First-principles data

[binary-encounter-Bethe (BEB) theory on G0W0 levels//ωB97X-D3(BJ)] gaseous SiHFBr2, name: dibromofluorosilane (remark: not checked against measurements): electron kinetic energy at the ionisation cross-section peak (E_peak) = 70 eV
[r²SCAN on HSE06 geometries] AlN (aluminum nitride), zirconium at the aluminum position next to oxygen at the nitrogen position, charge -1, spin 1/2, about Cs symmetry, nucleus: N with 3 Al at 1.85 to 1.88 Å and 1 Zr at 2.12 Å, 2.12 Å from the atom with the most spin, mean of 2 alike: ¹⁴N nuclear quadrupole coupling constant = -0.80 MHz, N↑ − N↓ in the atom's Voronoi cell = 0.043 electrons
[r²SCAN molecular dynamics] monoclinic HfO2(-111), initially bare, with O replaced by 2 Br at 0.8 per nm², recoil ejection of HfBr from the surface, kick along the outward normal to the group HfBr as a whole with ligands that it shared with its neighbours, which has 6 Hf-O and 1 Br-Hf bonds to the surface and whose Hf lies 2.67 Å below the highest atom, 1.31 nm² cell at 0 K, one trajectory after a recoil of 20.61 eV, the departing fragment being the kicked atoms with any ligands that hung on them, less any that have broken away: decelerating force on the departing fragment at 14.54 fs = 6.14 eV/Å, decelerating force on the departing fragment at 29.54 fs = 5.76 eV/Å, decelerating force on the departing fragment at 43.29 fs = 5.00 eV/Å, decelerating force on the departing fragment at 60.76 fs = 3.39 eV/Å, decelerating force on the departing fragment at 78.48 fs = 2.81 eV/Å, decelerating force on the departing fragment at 99.48 fs = 2.30 eV/Å
[ωB97M-V/SMD//B3LYP-D4 with no outer waters] the aqueous conversion of [Sn(HSO4)(SO4)(OH)(H2O)3] (octahedral, singlet, ligand bound by 2 sulfuryl O, protonated at sulfuryl O) to [Sn(SO4)2(H2O)4] (octahedral, singlet, ligand bound by 2 sulfuryl O), balanced by liquid water; ligand, in any protonation state: sulfate (remark: not checked against measurements): standard Gibbs energy change at 25 °C = 8.2 kJ/mol
[DFT (r2SCAN)] cubic Au-Al compound AuAl2 in No. 225, fluorite-type structure, in shear on (001) along [110], other stresses relaxed (remark: not checked against measurements; approximate; only a few wavevectors were tested): ideal strength (true stress, limited by elastic instability) = 7.75 GPa, engineering shear strain γ at first instability = 13.7 %
[HSE06 on r²SCAN geometries] amorphous In-Ga-Zn oxide (In:Ga:Zn = 1:3:6), O atom (bonded to 2 In, 1 Ga and 1 Zn; 3.85 Å from the defect) at interstitial H (charge -1; as H on metal; nearest metals Zn at 1.6 Å, Zn at 1.8 Å, Ga at 2.5 Å, Zn at 3.1 Å and In at 3.2 Å) (remark: such values missed their lab check; a learned potential made the glass; usually not the lowest form at this charge): ¹⁷O quadrupole coupling C_Q (eQV_zz/h) = 2.57 MHz
[G0W0@ωB97X-D3(BJ)//ωB97X-D3(BJ)] gaseous SbFBr, name: bromofluoroantimony (remark: not checked against measurements): binding energy of occupied level 13, counted from the highest, with levels of like energy grouped = 18.7 eV, binding energy of occupied level 14, counted from the highest, with levels of like energy grouped = 24.4 eV, binding energy of occupied level 15, counted from the highest, with levels of like energy grouped = 35.7 eV
[RPBE//rev-vdW-DF2] CH3CH2CH2CH3* dissociating to CH3CH2CH2CH2* + H* on Al/Cu-terminated θ-CuAl2(101) (remark: the reactant is unbound in this method, so this means little): forward activation barrier from the adsorbed reactant = 1.90 eV
[transition-state theory on PBEsol with r²SCAN+rVV10's prefactor] Ir adatom on Au(111) (remark: the same calculation in r2SCAN+rVV10 missed its lab check on barriers; functionals disagree on its spin): adatom hop rate per path along the easy diffusion direction at 25 °C = 4.6e+09 s⁻¹, adatom hop rate per path along the easy diffusion direction at 100 °C = 1.6e+10 s⁻¹, adatom hop rate per path along the easy diffusion direction at 250 °C = 6.6e+10 s⁻¹
[r²SCAN+rVV10//rev-vdW-DF2] CH3CH2OH(ads) → CH3CH2O(ads) + H(ads) on Rh(111) at a PF3 precoverage of 3.0 nm⁻², 1.01 nm² cell (remark: the same calculation in rev-vdW-DF2 missed its lab check on clean surfaces' barriers; any barrier to entering the layer is left out; the slab's lower magnetic state isn't used): transition-state energy referenced to the vapour-phase reactant = -0.17 eV
[optB88-vdW on rev-vdW-DF2 geometries] clean Re(0001) single-crystal surface, ordered monolayer of the thiol C18H38S (R-SH → RS* + ½ H2, R = octadecyl), 3.81 molecules per nm², 1 per cell (remark: not checked against measurements): ΔE_rxn per molecule (vs uncoated surface + gas, negative if favourable) = -4.04 eV
[r²SCAN with semicore states] a-In–Ga–Zn–O with cation ratio In:Ga:Zn = 4:1:1, In atom (bonded to 5 O at 2.06 to 2.33 Å), defect-free, quenched sample 7 (remark: such values missed their lab check, which had only other elements; a learned potential made the glass): QCC C_Q for In-115 = -219 MHz
[r²SCAN-D4//ωB97X-D3(BJ)] gas-phase silylation Ni(dmap)2 + SiH2Cl2 → Ni(SiHCl2)(dmap) + Hdmap, Hdmap: 1-dimethylamino-2-propanol, dmap: 1-dimethylamino-2-propoxide (remark: not checked against measurements; the saddle lies below the separated products; spin-contaminated; part of the path wasn't followed, so the barrier may be higher): Δ‡H at 298 K (singlet PES, referenced to separated reactants) = 83.2 kJ/mol
[DFT (r2SCAN)] amorphous In-Ga-Zn oxide (In:Ga:Zn = 1:2:1), O atom (neighbours Ga at 1.85 Å (which has 4 O), Ga at 1.87 Å (4 O), Zn at 1.94 Å (3 O); 2.62 Å from the defect) at an O vacancy (charge 0; the missing O was bonded to 2 In, 1 Ga and 1 Zn; nearest metals Zn at 1.7 Å, In at 2.1 Å, In at 2.1 Å, Ga at 2.5 Å and In at 3.3 Å) (remark: not checked against measurements; a learned potential made the glass; with the core hole its sign may differ): O 1s binding energy shift in the initial-state approximation, relative to the O mean in the pristine film = 0.20 eV, initial-state ΔBE(O 1s) vs. the same atom without the defect = 0.32 eV
[r²SCAN with semicore states] amorphous indium zinc oxide with an atomic In:Zn ratio of 1:1, O atom (bonded to 2 In and 2 Zn at 2.00 to 2.21 Å), defect-free, quenched sample 7 (remark: such values missed their lab check; a learned potential made the glass): ¹⁷O quadrupole coupling C_Q (eQV_zz/h) = 3.73 MHz
[DFT (r2SCAN)] GaN (gallium nitride), gallium vacancy defect next to silicon at the gallium position, charge -1, C1 symmetry, atom: the defect's Si, with 4 N as neighbours (remark: the defect has a further local mode, which wasn't calculated): on-site force constant along the stiffest axis (all other atoms fixed) = 38.9 eV/Å², on-site force constant along the intermediate principal axis (all other atoms fixed) = 27.7 eV/Å², on-site IFC (softest axis, other atoms fixed) = 25.6 eV/Å²
[hybrid DFT (HSE06)] h-BN, beryllium at the boron position next to beryllium at the boron position, at the measured lattice, charge -1, spin 1/2, about C2 symmetry, nucleus: B with 3 N at 1.42 to 1.45 Å, 3.13 Å from the atom with the most spin: ¹¹B quadrupolar coupling constant C_Q = 3.85 MHz, asymmetry of the EFG tensor = 0.25, N↑ − N↓ in the atom's Voronoi cell = 0.003 electrons, integrated p spin density inside the atomic PAW sphere = 0.002 electrons
[RPBE] Si-terminated fluorite CoSi2(111) / 4 atomic planes of hcp Ti(0001) / Si-terminated fluorite CoSi2(111) junction, listed from the bottom up, matched at 7:12:7 surface cells, strained by up to 1.5%, each crystal's close-packed rows turned from the last one's by 11° then 11°, the two leads aligned (remark: the same calculation in r2SCAN missed its lab check; an idealized interface; a layer is distorted or partly rebuilt): work of adhesion (between the lower CoSi2 and the Ti) = 3.35 J/m², work of adhesion (W_adh) of the upper CoSi2 to the Ti interlayer = 3.39 J/m²
[r²SCAN with HSE06 band edges] ferroelectric SrBi2Ta2O9, indium at the bismuth position (remark: a lower state may be missing; such peaks were too low in GaN): emission maximum assuming radiative hole capture by a center of charge -2 = 1.93 eV
[HSE06 on r²SCAN+rVV10 geometries] zinc-blende-type AlN alloyed with Ga and Lu at cation fractions of 12.5% and 12.5%, respectively, stress-free, one quasi-random Al36Ga6Lu6N48 cell (remark: not checked against measurements): valence band offset relative to the wurtzite phase (anion-aligned) = -0.10 eV, lowest unoccupied level relative to that of the wurtzite phase, aligned at the anions = -0.49 eV
[DFT (r2SCAN)] H-decorated V_O near the interface between the (100) face of orthorhombic Hf0.5Zr0.5O2 and amorphous SiO2, 5.7 Å into the amorphous SiO2 from interface 1 (remark: one site in one model; not checked against measurements): binding energy (positive if bound) relative to interstitial H 2.8 Å into the amorphous SiO2 (Fermi level at the CBM of orthorhombic Hf0.5Zr0.5O2) = -0.68 eV
[r²SCAN+rVV10] amorphous Si2N2O surface with 1.7 NH2/nm², 3.4 OH/nm² and 3.4 NH/nm², etch step (*NH)2(*O)Si(OH) + HCl(g) → (*NH)2(*O)SiCl + H2O(g) (HCl replacing OH), at the Si that starts bonded to O at 1.62, O at 1.66, N at 1.70 and N at 1.73 Å, whose 1.62 Å bond breaks, 1.18 nm² cell (remark: this method missed its lab check on barriers; a proton is already shared or passed in the adsorbed state; its edge-sharing tetrahedra may be unusually reactive; one patch of a glass that a learned potential made; one site of one small amorphous model; the surface is metastable, as it has a lower form): activation energy from the adsorbed state = 1.69 eV
[HSE06 on r²SCAN geometries] an extra Co atom in organosilicate glass (SiCOH) with CH2 as a quarter of its bridges, Fermi level at mid-gap (remark: not checked against measurements; the glass is a bond-switching model): thermodynamically stable charge state = 1 e
[rev-vdW-DF2] Au_2 cluster on Si(111):H with each top-layer Si atom bonded to one H, lowest form found, including any reaction with the surface (remark: the same calculation in r2SCAN+rVV10 missed its lab check; it reacts with the surface, and a lower structure may well be missing): average adatom–adatom binding energy per atom of the cluster, isolated-adatom reference (positive = attractive) = 0.96 eV
[LAK on r²SCAN geometries] S-doped InSb (F-43m, 9.0×10²⁰ cm⁻³, 6.25% of Sb sites substituted), periodic array of neutral dopants, at the undoped r2SCAN+rVV10 lattice, no spin-orbit coupling (remark: not checked against measurements; the sampled k-points may miss some valleys): Fermi energy measured from the bottom of the conduction band in the dopant-free host with as many added electrons and a uniform neutralizing background = 0.996 eV
[DD-PBE0 on HSE06 geometries] monoclinic ZrO2 in P21/c, Ta on Zr's site next to interstitial O, charge 0, spin 1/2, about C1 symmetry, nucleus: O with 3 Zr at 2.04 to 2.18 Å, 2.56 Å from the atom with the most spin (remark: this charge is never the stable one): isotropic hyperfine interaction with the oxygen-17 nucleus = -6.96 MHz, anisotropic ¹⁷O hyperfine coupling constant b (A∥ = a + 2b) = -5.21 MHz, ¹⁷O quadrupole coupling constant = -0.84 MHz, N↑ − N↓ in the atom's Voronoi cell = 0.029 electrons
[r²SCAN-D4/SMD//B3LYP-D4 with 12 explicit outer waters] aqueous conversion of [Zr(OH)4(H2O)2] and C4H7NO4 into [Zr(C4H5NO4)(OH)2(H2O)2] with elimination of 2 H2O, ligand, in any protonation state: L-aspartate (remark: not checked against measurements, and ωB97M-V/SMD's mean absolute error on binding constants is 2.5 log units): log_10 K (25 °C) = 5.7
[LDA on r²SCAN+rVV10 geometries] polar Pca2_1 ZrO2(001) slab between the Ti faces of two TiN(111) electrodes shorted together, 8 cation planes thick, rock-salt TiN strained to fit the film, abrupt single-domain model, polarization counted from cubic fluorite, with 1/2 O removed and 1/2 F added for each outermost cation at its top interface (remark: not checked against measurements; a band edge is near the Fermi level in r2SCAN+rVV10, so carriers may spill into the film; electrons in the film probably pin an interface's barrier): difference in average electron barrier height of the two interfaces (polarization up minus down) = 0.21 eV
[PBEsol on r²SCAN+rVV10 geometries] Zn/Ta co-substituted rutile TiO2 (2 Zn and 4 Ta per 12 f.u., each replacing one Ti), lowest arrangement found, stress-free, space group Cmmm, the ideal rutile cell's axes a ≤ b (remark: not checked against measurements): average BEC of Ti along a = 5.86 e, average Born effective charge of Ti along the b axis = 5.86 e, average c-axis Born charge of titanium = 7.20 e, average BEC of Ta along a = 7.85 e, average Born effective charge of Ta along the b axis = 7.85 e, average c-axis Born charge of tantalum = 7.27 e
[HSE06 on r²SCAN+rVV10 geometries] tetragonal (P42/nmc) Hf0.25Zr0.75O2 with La on 12.5% of the cation sites and compensating vacancies on 3.12% of the O sites, stress-free, one quasi-random Zr21Hf7La4O62 cell (remark: the same calculation in r2SCAN+rVV10 missed its lab check; the polar phase is strongly distorted; the tetragonal cell is distorted, and is tetragonal only on average): ΔE relative to the polar Pca2_1 phase = -27.9 meV per formula unit
[r²SCAN-D4//rev-vdW-DF2] gaseous Cd2Br4 in the saturated vapor over solid CdBr2, layered structure, space group R-3m, 1 formula unit per primitive cell (remark: the same calculation in rev-vdW-DF2 missed its lab check on differences between like compounds; melting and decomposition are ignored; the volume may be wrong, to judge by measurements): amount fraction at the temperature at which the equilibrium vapour pressure is 1 Torr = 0.0094
[LAK on r²SCAN geometries] amorphous gallium zinc oxide with an atomic Ga:Zn ratio of 1:5, O atom (bonded to 4 Zn; 3.13 Å from the defect) at an O vacancy holding two H (charge 0; as two H on metals; the missing O was bonded to 1 Ga and 3 Zn; nearest metals Ga at 1.6 Å, Zn at 2.1 Å, Zn at 2.2 Å, Zn at 3.0 Å and Zn at 3.5 Å) (remark: such values missed their lab check; a learned potential made the glass; includes a lasting rearrangement of the glass): ¹⁷O quadrupole coupling C_Q (eQV_zz/h) = -1.36 MHz